Computed values

crystal & case & functional & remark & C_Q(¹⁷O) [MHz] \\
\hline
a-InGaZnO$_{4}$ (cooling rate 3 K/ps) & O atom (bonded to 2 In and 1 Zn; 3.00 Å from the defect) at an O vacancy holding two H (charge +2; as one H on metal and a hydroxyl; the missing O was bonded to 1 In, 1 Ga and 2 Zn; nearest metals Ga at 1.9 Å, Zn at 2.1 Å, Zn at 2.5 Å, In at 2.6 Å and Ga at 3.5 Å) & HSE06 on r2SCAN geometries & such values missed their lab check; a learned potential made the glass; includes a lasting rearrangement of the glass & 5.90 \\